First-principles data

Within DFT-PBEsol, a 2D sheet of Ga2SeS (remark: doubtful) is found to have a CBM depth below vacuum of 3.6 eV.
Within r2SCAN+SOC, hexagonal SrNiO3 (P63/mmc) (+1.6% biaxial strain in the (11-20) plane) is found to have a volume of 12 Å3/atom.
Within MACE-MPA-0 (machine-learned potential), CaNiN (P4/mmm, No. 123) is found to have an elastic modulus C44 of 21.37 GPa, a Hill-averaged Poisson ratio of 0.282, a polycrystalline longitudinal sound velocity of 6.129 km/s, an aggregate shear-wave velocity VS of 3.380 km/s and a Debye temperature ΘD from the average sound velocity of 455.6 K.
Within DFT-PBEsol, Sr3Mg2Ag2As4 (P-3m1, No. 164) is found to have a bulk modulus K of 54 GPa.
Al2ClBr5 (Pm) was studied in evGW0@r2SCAN (remark: doubtful: differences from other cells or methods may come from unequal k-meshes, smearings or other settings), where its computed lowest direct band-gap energy E_dir equals 7.486 eV.
Within DFT (r2SCAN), VMoPt8 (P4/m) is found to have a formation energy of -0.3 eV atom⁻¹.
Within SevenNet-l3i5 (machine-learned potential), LaGa2Sb (P4/mmm, No. 123) is found to have a polycrystalline shear modulus in the Voigt-Reuss-Hill approximation of 19.44 GPa, an isotropic Young's modulus in the Voigt–Reuss–Hill (VRH) scheme of 52.10 GPa, an elastic modulus C11 of 75.02 GPa, an elastic modulus C12 of 48.90 GPa, an elastic modulus C13 of 42.47 GPa and an elastic modulus C33 of 71.87 GPa.
Within evGW@r2SCAN, As4Se5 (P2_1/m, No. 11) is found to have a computed electronic band gap of 2.5 eV.
Fe13Ge3 (Pm-3m, No. 221) (+1.5% strain applied along the [111] axis) was studied in PBEsol+DMFT, where its largest lasting magnetic moment of any d shell in the paramagnetic regime equals 2.312 Bohr magnetons and its max. d-shell μ_inst equals 2.572 Bohr magnetons.
CoPdAs (F-43m) was studied in DFT (r2SCAN), where its reflectance (589 nm) equals 43.05 %, its k at 589 nm equals 2.304 and its k at 193 nm equals 1.302.
IrCu2Te6 (P-31m) was studied in DFT (r2SCAN), where its formation energy equals -0.1 eV atom⁻¹.
Sr3Ca3HfO8 (C2/m) (+1% uniaxial strain along [001]) was studied in DFT (r2SCAN), where its E(ε) − E(0) equals 0.679 meV atom⁻¹ and its uniaxial stress (+ tensile, − compressive) equals 1.516 GPa.
Within LDA (VWN), VZnGa2 (I-4m2, No. 119) is found to have a DOS near EF (about ±0.2 eV) of 0.510 states/eV per atom and an average electron speed at the Fermi level of 3.559 10⁵ m/s.
ZrRhAl (P-62m) was studied in OFR2, where its volume equals 17 Å3/atom.
LiScTe2 (P-3m1, No. 164) was studied in DFT (r2SCAN), where its computed electronic band gap equals 0.8 eV.
Zn2CdTe3 (Cmc2_1, No. 36) was studied in DFT-PBEsol, where its formation energy equals -0.4 eV atom⁻¹.
Within PET-MAD-S 1.6 (machine-learned potential), Mo2WAl (P4/mmm, No. 123) is found to have a polycrystalline shear modulus in the Voigt-Reuss-Hill approximation of 75.35 GPa, an isotropic Young's modulus in the Voigt–Reuss–Hill (VRH) scheme of 201.9 GPa, an elastic modulus C11 of 305.7 GPa, an elastic modulus C12 of 144.2 GPa, an elastic modulus C13 of 184.2 GPa and an elastic modulus C33 of 253.7 GPa.
MoWIr4Cd2 (P4/mmm) was studied in DFT-PBEsol, where its volume equals 16 Å3/atom.
AlSnO3 (P-31m, No. 162) was studied in r2SCAN+D3(BJ), where its volume equals 14 Å3/atom.
TiV2CrC4 (R3m, No. 160) ((0001) plane strained biaxially by +0.75%) was studied in PET-OMat-S (machine-learned potential), where its E(ε) − E(0) equals 1.705 meV atom⁻¹ and its avg. in-plane stress (+ = tension) equals 3.939 GPa.
Fe3Co3Ni (I4mm, No. 107) ((110) plane strained biaxially by -2.4%) was studied in DFT-PBEsol, where its computed electronic band gap equals 0.0 eV.
Within MACE-MPA-0 (machine-learned potential), Nb2CrMo (P4/mmm, No. 123) is found to have an elastic modulus C44 of 41.00 GPa, a Hill-averaged Poisson ratio of 0.363, a polycrystalline longitudinal sound velocity of 6.282 km/s, an aggregate shear-wave velocity VS of 2.915 km/s and a Debye temperature ΘD from the average sound velocity of 387.4 K.
Within hybrid DFT (HSE06), Sr2RhAl (R3m, No. 160) is found to have a DOS near EF (about ±0.2 eV) of 0.616 states/eV per atom and an average electron speed at the Fermi level of 4.891 10⁵ m/s.
Within optPBE-vdW, K2Mg2SbBi (Pmma, No. 51) (remark: doubtful: it includes the strain energy of another functional's geometry) is found to have an energy relative to the P4mm ordering of -0.211 meV atom⁻¹.
LaNiSn (P6_3/mmc, No. 194) was studied in DFT-PBEsol, where its volume equals 23 Å3/atom.
Within rev-vdW-DF2, Ga3Al5N8 (P1) (P1 order with 50% unlike pairs) (remark: doubtful: it includes the strain energy of another functional's geometry) is found to have an energy difference ΔE with respect to the Pm arrangement having 50% dissimilar-atom pairs of -2.241 meV atom⁻¹.
Y2Pt3PdSn2 (P3m1, No. 156) (fixed Y2Pt3PdGa2 cell) was studied in DFT-PBEsol, where its elastic modulus C33 equals 233.8 GPa, its elastic modulus C44 equals 70.88 GPa, its Hill-averaged Poisson ratio equals 0.348, its polycrystalline longitudinal sound velocity equals 4.774 km/s, its aggregate shear-wave velocity VS equals 2.302 km/s and its Debye temperature ΘD from the average sound velocity equals 292.7 K.
Within GAM, Pb3Si3N8 (P-6, No. 174) is found to have a bulk modulus K of 94 GPa.
BaMnZnF6 (P312) was studied in HSE06+BSE, where its lowest direct exciton binding energy equals 1.702 eV and its index of refraction n at a wavelength of 589 nm accounting for electron-hole attraction equals 1.476.
TaSe2 (R-3m) (+1.6% biaxial strain in the (0001) plane) was studied in r2SCAN+rVV10, where its DOS near EF (about ±0.2 eV) equals 0.587 states/eV per atom and its average electron speed at the Fermi level equals 4.692 10⁵ m/s.
Within PET-OMat-S (machine-learned potential), Mo3RuIrPt (Amm2, No. 38) (+2.4% [001] uniaxial strain, lateral dimensions fixed) is found to have an E(ε) − E(0) of 9.969 meV atom⁻¹ and a uniaxial stress (+ tensile, − compressive) of 8.465 GPa.
COS (R3m, No. 160) ((10-10) plane strained biaxially by +2%) was studied in rev-vdW-DF2, where its avg. in-plane stress (+ = tension) equals 0.366 GPa.